transition-state theory on r2SCAN+rVV10 (no better than guessing on published processes) predicts that the initial uptake of bis(ethylcyclopentadienyl)ruthenium after the inhibitor trimethoxy(propyl)silane (100 Pa; a layer with a one-molecule gap in each cell wherever it stays) on bare W(110) versus methylated amorphous SiO2 (a model of SiOCH), with 2.8 Si-CH3 and 1.4 OH per nm² (precursor at 10 Pa) (remark: this method missed its lab check on sticking probabilities; first steps on ideal surfaces, not a film's selectivity; one patch of a glass that a learned potential made; the limits are for a further step that takes 1 s or no time; the slab may have a lower form; this approach missed its lab check on selectivity) has a lower limit of log10 r_uptake(W(110)) − log10 r_uptake(SiOCH) at 150 °C of 18.8 and a log10(uptake rate on W(110) / uptake rate on SiOCH) at 150 °C, upper limit of 22.8.